formula, symmetry, method, result
ordered Ge0.75Si0.25O2, "P3_221, trigonal", r²SCAN shifted to the HSE06 gap, real part of the refractive index at 589 nm with the electric field perpendicular to c 1.65; refractive index nc at 589 nm 1.66
K4(CO3)2·3H2O, C2/c, r²SCAN + SOC, magnitude of the valence-band spin splitting 0.00 meV; valence-band spin-splitting coefficient α 0.00 eV Å; conduction band spin-splitting energy 0.00 meV; k-linear conduction-band spin-splitting coefficient 0.00 eV Å